Computed values

With LAK, we obtain for La on Al's site in a stack of amorphous Al2O3 between TaN(001) electrodes with 4.8 more O per nm² (8.6 Å from the electrode's outer plane at interface 2, in the amorphous Al2O3, at a site bonded to 4 O, 8.0×10¹³ per cm²) (remark: one site in one model; the defect moves or rebonds away from this site; includes a wider rearrangement of the stack; not checked against measurements) a formation energy at the electrode's Fermi level (against double hcp La and fcc Al) of 0.84 eV. With LAK on r²SCAN geometries, we obtain for an O atom (of a hydroxyl; neighbours Zn at 1.99 Å (which has 5 O), Ga at 2.07 Å (5 O), In at 2.24 Å (6 O); H at 1.025 Å; 1.03 Å from the defect) at interstitial H (charge +1; as a hydroxyl; nearest metals Zn at 2.3 Å, In at 2.6 Å, Ga at 2.7 Å, In at 2.7 Å and In at 2.9 Å) in a-In–Ga–Zn–O with cation ratio In:Ga:Zn = 4:1:1 (remark: such values missed their lab check; a learned potential made the glass; includes a lasting rearrangement of the glass) an electric quadrupole coupling constant C_Q of the O-17 nucleus of -3.19 MHz and an EFG asymmetry parameter η of 0.65. Calculations on the intermediate in the aqueous cleavage of the Si-O bond of Si(OH)3-OH by H2PO4⁻ (3 further explicit waters, etchant at 1 mol/L, associative path; at this point: adduct) with B3LYP-D4/C-PCM yield a silicon–oxygen separation along the bond to the leaving group of 1.970 Å. With HISS + transition-state theory with r²SCAN prefactors, we obtain for amorphous In2O3 containing an H_i defect (N = 180 atoms, sample 1) (remark: a learned potential made the glass; the activation energy is too high, to judge by measurements) an Arrhenius E_a of defect diffusivity D, charge +1, 100–400 °C of 1.08 eV and a log10 of the diffusion pre-exponential factor D_0 in cm²/s, charge state +1, 100 to 400 °C of -2.3.